DFT results

Within r2SCAN + SOC, O₆Ta₃Ti (space group R3̄) is found to have a valence-band spin splitting Δv of 0.00 meV, a linear spin-splitting coefficient for holes of 0.00 eV Å, an energy separation of the spin-split conduction bands of 0.00 meV and a coefficient α of the linear-in-k spin splitting in the conduction band of 0.00 eV Å.